Calculations on a Si-for-Co substitution in C15 NbCo₂ in Fd-3m (1 of 16 replaced) with r²SCAN-L yield a near-Fermi-level density of states (DOS, window half-width ≈ 0.4 eV) of 1.434 states/eV per atom.
With HSE12s, we obtain for neutral B in an interstitial position in Ta₃Cr in P4/mmm (32-atom host supercell) a near-Fermi-level density of states (DOS, window half-width ≈ 0.4 eV) of 0.848 states/eV per atom.